According to r2SCAN+rVV10, CrPb$_{2}$S$_{2}$Br$_{2}$ (space group I4/mmm) has an electron effective mass of 0.33 m_e. At the r²SCAN level, SrRh4Ga6 (space group P-6m2) shows a width of the hyperbolic range of photon energy of 0.00 eV, a chroma C* of 3, a lightness L* of 82, a redness a* of 2, a yellowness b* of 3 and a least plasma energy over polarisations of 3.29 eV. According to r2SCAN+rVV10, In$_{2}$Na$_{5}$S$_{2}$ (space group Cmcm) has a formation energy of -0.88 eV/atom. According to r2SCAN, of the electrons alone, at long wavelengths, VScSr$_{2}$O$_{6}$ (space group C2/m) has a refractive index of 2.388 and a birefringence of 0.002. According to r2SCAN+rVV10, Y$_{5}$C$_{2}$I$_{8}$ (space group C2/m) has a spin polarisation of the current, negative for the minority spin of 0.0 %, a root-mean-square Fermi velocity of 3.29 10⁵ m/s, a lowest plasma frequency of any direction of 0.14 eV, a resistivity times mean free path of 91.4 10⁻¹⁶ Ω m², a resistivity times mean free path, along the best axis of 32.0 10⁻¹⁶ Ω m² and a highest plasma frequency of 2.46 eV. At the r²SCAN level, Bi$_{2}$Sb$_{2}$Se$_{3}$ (space group R$\bar{3}$m) shows a density of 6.84 g/cm³, an energy above competing phases of 6 meV/atom, a cohesive energy of 2.76 eV/atom and a states at Fermi level of 0.02 per eV per atom. At the r2SCAN+rVV10 level, Cu$_{2}$LuSi$_{2}$ (space group I4/mmm) shows a density of 7.99 g/cm³, an energy above competing phases of -78 meV/atom, a cohesive energy of 5.09 eV/atom and a states at Fermi level of 0.19 per eV per atom. According to r2SCANh, Ti$_{2}$CdBaO$_{6}$ (space group R3) has a formation energy of -2.93 eV/atom. According to QSGW with the vertex, NbHS$_{2}$ (space group P6$_{3}$/mmc) has a band gap by QSGW with the vertex of 2.26 eV and a least direct gap by QSGW with the vertex of 2.73 eV. At the LDA level, Y$_{2}$HTe$_{2}$ (space group P$\bar{6}$m2) shows a magnetic moment of 0.00 μB/atom. At the r2SCAN+rVV10 level, NaAs$_{3}$O$_{4}$Cl$_{2}$ (space group P1) shows a volume of 16.5 Å³/atom. At the r2SCAN+D4 level, tetragonal BiOCl shows a magnetic moment of 0.00 μB/atom.